{"formula": "V(110) coating on NiGe(210) (MnP structure)", "xc": "r²SCAN+rVV10", "separation between the metal and substrate slabs [angstrom]": 1.87}
{"formula": "rhombohedral RbDyS₂(0001) grown on rhombohedral BaNiF₆(112̄0)", "xc": "r²SCAN+rVV10", "separation work [J m-2]": 0.81, "shortest film–substrate distance [angstrom]": 2.64, "interface dipole [eV]": -5.24}
{"formula": "Ag(001) on YPO4(100) (zircon structure)", "xc": "r²SCAN+rVV10", "remark": "this method failed a lab check: a work of adhesion's change between two substrates", "ideal work of separation (W_sep) [J m-2]": 0.67, "work of adhesion (capped at twice the metal surface energy) [J m-2]": 0.67, "contact angle θ [°]": 119}
{"formula": "Si(110) contacted by HfRh₃", "xc": "r²SCAN with HSE06 band edges", "remark": "this method failed its lab check", "φBn [eV]": 0.55, "φBp [eV]": 0.57}